DFT results

amorphous InGaZnO_x (In/Ga/Zn molar ratio 3/1/2), O atom (of a hydroxyl; neighbours In at 2.13 Å (which has 5 O), In at 2.16 Å (6 O); H at 0.973 Å; 0.97 Å from the defect) at interstitial H (charge +1; as a hydroxyl; nearest metals In at 2.6 Å, In at 2.7 Å, Ga at 2.9 Å, In at 3.0 Å and Ga at 3.1 Å), broadening width 1 eV, energies corrected to reproduce the experimental peak in ZnO / r2SCAN with half a core hole (remark: such values missed their lab check; a learned potential made the glass) / O K-edge absorption onset at a cross section of 0.25 Mb: 533.85 eV / normalized first moment of the O K-edge XAS spectrum over 528–548 eV: 539.77 eV / O K-edge XAS peak position (1st of 2 peaks): 538.9 eV / energy of the 2nd of 2 peaks in the O K-edge XANES: 546.2 eV